compound, space group, system, method, result
ordered K₀.₅Na₀.₅H, "P4/mmm, no. 123", applied [110]–[001] shear of +1.5%, RPBE+D3, lowest optical phonon at the zone centre (negative if imaginary) -134.3 cm⁻¹
ZnCdGaAl₃O₈, "R3m, no. 160", -, r²SCAN, lowest optical phonon at the zone centre (negative if imaginary) 153.1 cm⁻¹
HCdOCl, "P6₃mc, no. 186", +2.4% [112̄0] uniaxial strain, PBE, lowest optical phonon at the zone centre (negative if imaginary) 14.60 cm⁻¹; mean electronic relative permittivity 3.484; long-wavelength refractive index (mean over directions) 1.867
NaVO₂S, "P4/mmm, no. 123", -, PBEsol, lowest optical phonon at the zone centre (negative if imaginary) -428.7 cm⁻¹
elpasolite cesium sodium lanthanum chloride, "Fm3̄m, no. 225", -, PBEsol, lowest optical phonon at the zone centre (negative if imaginary) -37.67 cm⁻¹; mean electronic relative permittivity 2.797; long-wavelength refractive index (mean over directions) 1.672; birefringence (extraordinary less ordinary index) 0.000
c-boron nitride, -, "+3% strain along [111], no Poisson relaxation", GFN1-xTB (tight binding), lowest optical phonon at the zone centre (negative if imaginary) 924.4 cm⁻¹
InAlCO, "P6₃mc, no. 186", -, MACE-MPA-0 (machine-learned potential), lowest optical phonon at the zone centre (negative if imaginary) 64.32 cm⁻¹
SnC₇, "P4̄3m, no. 215", -, LDA, lowest optical phonon at the zone centre (negative if imaginary) 311.3 cm⁻¹
3R-MoSSe, -, "(0001) biaxial strain, ε = +2%", PBE+D3(BJ), lowest optical phonon at the zone centre (negative if imaginary) 203.4 cm⁻¹; mean electronic relative permittivity 14.52; long-wavelength refractive index (mean over directions) 3.810
AlB2-type yttrium diboride, -, "(0001) biaxial strain, ε = +1%", PBE, lowest optical phonon at the zone centre (negative if imaginary) 346.0 cm⁻¹
HfMoN₂, "P3m1, no. 156", -, MACE-MPA-0 (machine-learned potential), lowest optical phonon at the zone centre (negative if imaginary) 78.00 cm⁻¹
Cs₃KAg₂Sb₂, "Pm, no. 6", -, PET-OMat-S (machine-learned potential), lowest optical phonon at the zone centre (negative if imaginary) 33.77 cm⁻¹
MgAlCH, P4/mmm, -, RPBE, lowest optical phonon at the zone centre (negative if imaginary) 197.0 cm⁻¹
ordered W₀.₅Mo₀.₅, "Cmme, no. 67", -, PBEsol, lowest optical phonon at the zone centre (negative if imaginary) 104.4 cm⁻¹
SnCdS₂, "P4/mmm, no. 123", +2% [100] uniaxial strain, r²SCAN, lowest optical phonon at the zone centre (negative if imaginary) 23.13 cm⁻¹
2H-stannic sulfide, -, applied [112̄0]–[11̄00] shear of +4.5%, PBE+D3(BJ), lowest optical phonon at the zone centre (negative if imaginary) 187.2 cm⁻¹
MoReS6, P4/m, -, SevenNet-l3i5 (machine-learned potential), lowest optical phonon at the zone centre (negative if imaginary) -133.2 cm⁻¹
Li₂CuP, "Fm3̄m, no. 225", -, PET-MAD-S 1.6 (machine-learned potential), lowest optical phonon at the zone centre (negative if imaginary) -85.20 cm⁻¹
Pd₂AuAg, "C2/m, no. 12", -, PET-OMat-S (machine-learned potential), lowest optical phonon at the zone centre (negative if imaginary) 79.31 cm⁻¹
GaScO3, R32, -, SevenNet-0 (machine-learned potential), lowest optical phonon at the zone centre (negative if imaginary) 159.1 cm⁻¹
RuCoMnNi, "Pmmm, no. 47", -, MACE-MPA-0 (machine-learned potential), lowest optical phonon at the zone centre (negative if imaginary) 168.1 cm⁻¹
cesium hexabromoselenate(IV), "Fm3̄m, no. 225", -2.4% [111] uniaxial strain, PBEsol, lowest optical phonon at the zone centre (negative if imaginary) 35.44 cm⁻¹; mean electronic relative permittivity 4.603; long-wavelength refractive index (mean over directions) 2.145
wurtzite AlAs, P63mc, -, GFN1-xTB (tight binding), lowest optical phonon at the zone centre (negative if imaginary) 38.37 cm⁻¹
ordered Cs₀.₅Na₁.₅S, "C2/m, no. 12", fixed CsAg₃S₂ cell, PBEsol, lowest optical phonon at the zone centre (negative if imaginary) 43.40 cm⁻¹